Computed values

We ran r²SCAN on a (110) slab of Zr3In2Al (No. 123) (4.4 Å film) and found that its surface energy is 1.46 J/m^2.